First-principles data

Ru(EtCp)2 adsorbed on bare TiN(111), ending in Ti, molecularly adsorbed at 0.68 per nm²
functional: rev-vdW-DF2
remark: the same calculation in r2SCAN+rVV10 missed its lab check; partly dissociated, with a bond stretched by over 18%; at best metastable, as a reacted form is lower in r2SCAN+rVV10
binding energy to the surface (negative if bound): -6.04 eV

NH2 on fluorinated α-Al2O3(0001) (5.1 terminal and 5.1 bridging F per nm²), molecularly adsorbed at 0.73 per nm²
functional: HSE06-D3//r²SCAN+rVV10
remark: not checked against measurements
binding energy to the surface (negative if bound): -1.38 eV

Ni(EtCp)2 adsorbed on Al-terminated NiAl(100)
functional: RPBE//rev-vdW-DF2
remark: the same calculation in rev-vdW-DF2 missed its lab check
ΔE_ads (negative for stable adsorption): -0.67 eV
formation energy E_f with respect to solid nickel and gaseous CH4 and H2: 16.33 eV

N2 adsorbed on an Ir(111) slab already carrying 2.5 Me-amd per nm², 1.61 nm² cell, Me-amd: N,N'-dimethylacetamidinate
functional: rev-vdW-DF2
remark: this method missed its lab check on clean surfaces
ΔE_ads (negative for stable adsorption): -0.61 eV

H2O on Rh(211) with 1.7 preadsorbed MeCp ligands per nm², slab cell with a surface area of 1.78 nm²
functional: rev-vdW-DF2
remark: this method missed its lab check on clean surfaces; the layer rearranges into a lower form than its reference
ΔE_ads (negative for stable adsorption): -0.54 eV

H2O* on Ru(10-15) at an EtCp precoverage of 1.8 nm⁻², slab cell with a surface area of 1.69 nm²
functional: optB88-vdW//rev-vdW-DF2
remark: the same calculation in rev-vdW-DF2 missed its lab check on clean surfaces
ΔE_ads (negative for stable adsorption): -0.74 eV

SiH2I2 adsorbed on a PtSi(011) slab (axes b < a < c), Si-terminated and precovered with 10.1 F per nm², slab cell with a surface area of 1.58 nm²
functional: RPBE//rev-vdW-DF2
remark: the same calculation in rev-vdW-DF2 missed its lab check on clean surfaces; the surface itself rearranges; the layer rearranges into a lower form than its reference; an adsorbed state may be short-lived; it may split as it lands; the layer has a lower arrangement that the search missed; may include a further rebuilding of the surface
ΔE_ads (negative for stable adsorption): 0.25 eV

N2O on an otherwise clean Ni(111) surface, molecularly adsorbed at 1.20 per nm²
functional: rev-vdW-DF2
remark: the same calculation in r2SCAN+rVV10 missed its lab check; at best metastable, as a reacted form is lower in r2SCAN+rVV10
binding energy to the surface (negative if bound): -0.60 eV

Si3H8 adsorbed on Si-terminated tetragonal MoSi2(112) precovered with 4.0 N(CH3)2 per nm², 1.24 nm² cell
functional: RPBE//rev-vdW-DF2
remark: the same calculation in rev-vdW-DF2 missed its lab check on clean surfaces
ΔE_ads (negative for stable adsorption): 0.35 eV
adsorption energy difference from the bare surface (positive if weaker): 0.07 eV

atomic F adsorbed on Hf/N-terminated HfN(100)
functional: r²SCAN+rVV10//rev-vdW-DF2
remark: the same calculation in rev-vdW-DF2 missed its lab check
ΔE_ads (negative for stable adsorption): -6.39 eV
formation energy (reference species: HF(g), H2(g)): -2.72 eV

atomic N adsorbed on amorphous Si2N2O with 1.7 NH2, 3.4 OH and 3.4 NH per nm², 0.85 adsorbates per nm²
functional: ωB97M-V//r²SCAN+rVV10
remark: not checked against measurements; one small patch, and a learned potential made the glass; the surface is metastable, as it has a lower form; a bond of the surface opens
binding energy to the surface (negative if bound): -2.67 eV
adsorption energy per half N2 molecule consumed, free N2 as reference: 2.34 eV

Mo(CH2CHCH2)Cp(CO)2 adsorbed on Mo(321) precovered with 10.8 NH per nm², 1.67 nm² cell
functional: rev-vdW-DF2
remark: this method missed its lab check on clean surfaces; an adsorbed state may be short-lived; it may split as it lands
ΔE_ads (negative for stable adsorption): -0.68 eV

Al(N(CH3)2)3 adsorbed on Al-terminated θ-CuAl2(001) precovered with 2.2 acac per nm², 1.83 nm² cell, acac: acetylacetonate
functional: optB88-vdW//rev-vdW-DF2
remark: the same calculation in rev-vdW-DF2 missed its lab check on clean surfaces; the surface itself rearranges; the layer rearranges into a higher form than its reference, and a lower one may exist; the layer has a lower arrangement that the search missed
ΔE_ads (negative for stable adsorption): -1.75 eV
adsorption energy difference from the bare surface (positive if weaker): 1.04 eV

Cl* on I-precovered, Co/Si-terminated CoSi(100) (5.1 I/nm²), slab cell with a surface area of 1.17 nm²
functional: optB88-vdW//rev-vdW-DF2
remark: the same calculation in rev-vdW-DF2 missed its lab check on clean surfaces; the layer rearranges into a higher form than its reference, and a lower one may exist; the search may have missed a lower arrangement of the layer
ΔE_ads (negative for stable adsorption): -2.44 eV
adsorption energy difference from the bare surface (positive if weaker): 0.97 eV

AlH3 on Al3Ta(110) with Al termination and an Ta precoverage of 17.9 per nm², slab cell with a surface area of 1.4 nm²
functional: RPBE//rev-vdW-DF2
remark: the same calculation in rev-vdW-DF2 missed its lab check on clean surfaces; an adsorbed state may be short-lived
ΔE_ads (negative for stable adsorption): -3.40 eV
adsorption energy difference from the bare surface (positive if weaker): -1.63 eV

SiH3F adsorbed on the Si-terminated HfSi(210) surface (b < c < a)
functional: optB88-vdW//rev-vdW-DF2
remark: the same calculation in rev-vdW-DF2 missed its lab check
ΔE_ads (negative for stable adsorption): -1.34 eV
ΔE_form with HF, SiH4 and H2 gases as the energy reference: -2.50 eV

O3 on α-quartz SiO2(0001) with 9.7 F per nm², molecularly adsorbed at 0.70 per nm²
functional: RPBE-D3//r²SCAN+rVV10
remark: not checked against measurements
binding energy to the surface (negative if bound): -0.11 eV

Mo(CO)6 on substrate-free monolayer h-BN, molecularly adsorbed at 0.74 per nm²
functional: ωB97M-V//r²SCAN+rVV10
remark: not checked against measurements
binding energy to the surface (negative if bound): -0.43 eV

Al(CH3CH(CH2)CH3)2(N(CH3)2) adsorbed on Al-terminated D023-ZrAl3(110)
functional: rev-vdW-DF2
remark: this method missed its lab check; some starts fell apart, so it may be short-lived
ΔE_ads (negative for stable adsorption): -2.04 eV
formation energy (reference phases: Al(s), CH4(g), NH3(g), H2(g)): 4.69 eV

MoF6 adsorbed on hydroxylated bixbyite In2O3(111) with 3.4 × 10¹⁴ bridging OH per cm², molecularly adsorbed at 0.56 per nm²
functional: rev-vdW-DF2//r²SCAN+rVV10
remark: not checked against measurements; at best metastable, as a reacted form is lower in r2SCAN+rVV10; a bond of the surface opens
binding energy to the surface (negative if bound): -1.53 eV

WCl5 adsorbed on Si(100)-(2×1), with one NH2 and one H on each dimer, and every NH2 on the same side of the row, coverage 0.85 per nm², intact
functional: r²SCAN+rVV10
remark: not checked against measurements; the gap nearly closes, so it's sensitive to the cell and method
binding energy to the surface (negative if bound): -1.69 eV

Si3H8 adsorbed on Si-terminated MnP-type RhSi(011) (axes b < a < c) precovered with 12.6 Si per nm², 1.58 nm² cell
functional: r²SCAN+rVV10//rev-vdW-DF2
remark: the same calculation in rev-vdW-DF2 missed its lab check on clean surfaces; the search may have missed a lower arrangement of the layer
ΔE_ads (negative for stable adsorption): -0.55 eV

EtSH adsorbed on bare zinc-blende ZnS(110), molecularly adsorbed at 0.82 per nm²
functional: r²SCAN+rVV10
remark: this method missed its lab check
binding energy to the surface (negative if bound): -1.05 eV

MoCl5 adsorbed on fluorinated rutile TiO2(110) with 5.2 terminal and 5.2 bridging F per nm², molecularly adsorbed at 0.87 per nm²
functional: r²SCAN+rVV10
remark: not checked against measurements; the gap nearly closes, so it's sensitive to the cell and method; depends on the slab's thickness; the surface is metastable, as it has a lower form
binding energy to the surface (negative if bound): -0.71 eV

adsorbed Al(CH3)3 on CoAl(110) (mixed Al/Co termination, Cl precoverage 6.6 nm⁻²), slab cell with a surface area of 0.91 nm²
functional: r²SCAN+rVV10//rev-vdW-DF2
remark: the same calculation in rev-vdW-DF2 missed its lab check on clean surfaces; the slab's lower magnetic state isn't used
ΔE_ads (negative for stable adsorption): -0.52 eV

SiHMe3 adsorbed on hydroxylated wurtzite ZnO(0001), with 5.6 bridging OH per nm², molecularly adsorbed at 0.92 per nm²
functional: RPBE-D3//r²SCAN+rVV10
remark: not checked against measurements; the slab has an unscreened polarization field; at best metastable, as a reacted form is lower in r2SCAN+rVV10
binding energy to the surface (negative if bound): -0.65 eV

H2O2 adsorbed on the Co(0001) surface
functional: optB88-vdW//rev-vdW-DF2
remark: the same calculation in rev-vdW-DF2 missed its lab check; some starts fell apart, so it may be short-lived
ΔE_ads (negative for stable adsorption): -0.60 eV
formation energy (reference species: H2O(g), H2(g)): 2.80 eV

trimethyl gallium adsorbed on the bare (100) facet of TaC, molecularly adsorbed at 0.78 per nm²
functional: rev-vdW-DF2
remark: the same calculation in r2SCAN+rVV10 missed its lab check
binding energy to the surface (negative if bound): -1.34 eV

RuO4 on O-precovered (12.3 O/nm²) Ru/Si-terminated CsCl-type RuSi(110), slab cell with a surface area of 0.97 nm²
functional: RPBE//rev-vdW-DF2
remark: the same calculation in rev-vdW-DF2 missed its lab check on clean surfaces; the surface itself rearranges; the layer rearranges into a higher form than its reference, and a lower one may exist; an adsorbed state may be short-lived; the layer has a lower arrangement that the search missed; the search may have missed a lower arrangement of the layer; may include a further rebuilding of the surface
ΔE_ads (negative for stable adsorption): -2.01 eV
adsorption energy difference from the bare surface (positive if weaker): 1.14 eV

hexafluorobutadiene adsorbed on W(110), with half a layer of O in threefold hollows (2×1), molecularly adsorbed at 0.88 per nm²
functional: rev-vdW-DF2
remark: not checked against measurements
binding energy to the surface (negative if bound): -0.53 eV

Al(CH3CH(CH2)CH3)3 adsorbed on Al-terminated RuAl(100) precovered with 1.9 tmm per nm², 1.61 nm² cell, tmm: trimethylenemethane
functional: RPBE//rev-vdW-DF2
remark: the same calculation in rev-vdW-DF2 missed its lab check on clean surfaces
ΔE_ads (negative for stable adsorption): 0.58 eV

ZnEt2 adsorbed on bare WC(0001), ending in W, molecularly adsorbed at 1.14 per nm²
functional: r²SCAN+rVV10
remark: this method missed its lab check; at best metastable, as a reacted form is lower in r2SCAN+rVV10
binding energy to the surface (negative if bound): -1.92 eV